Computed values

K4BePAs (R3m), (11-20) slab, 8.5 Å thick film by LDA → ionization energy 2.44 eV
Sr2ZrTiO6 (Fm-3m) by PBE → volume 13.4 Å³/atom